We ran r²SCAN on Hf5In (10-10) in P-62m, #189 (thickness t = 9.4 Å) and found that its density of states within about 0.2 eV of the Fermi level is 1.080 states/eV per atom.